r²SCAN+U gives SrMnO2I in Cmcm a bulk modulus of 48 GPa.
DFT-r2SCAN predicts that Co3Al4 in R-3m has a bulk modulus of 134 GPa.
DFT-r2SCAN gives Ca3In in P63/m a bulk modulus of 23 GPa.
DFT-r2SCAN predicts that Mg3Pt5 in Cmmm has a bulk modulus of 169 GPa.
DFT-r2SCAN predicts that Y3PdO in Cmcm has a bulk modulus of 90 GPa.
DFT-r2SCAN gives Ba3MgTaNbO9 in P3m1 a bulk modulus of 144 GPa.
DFT-r2SCAN predicts that Zr3Se4 in Cmmm has a bulk modulus of 86 GPa.
DFT-r2SCAN predicts that Co2ZnSi in Fm-3m has a bulk modulus of 214 GPa.
DFT-r2SCAN predicts that Rb3AuPb4 in Pmmn has a bulk modulus of 14 GPa.
DFT-r2SCAN gives ScCuGa5 in P4/mmm a bulk modulus of 86 GPa.
DFT-r2SCAN gives Sr4In2O7 in P21/c a bulk modulus of 67 GPa.
DFT-r2SCAN gives Y2FeC2 in C2/m a bulk modulus of 100 GPa.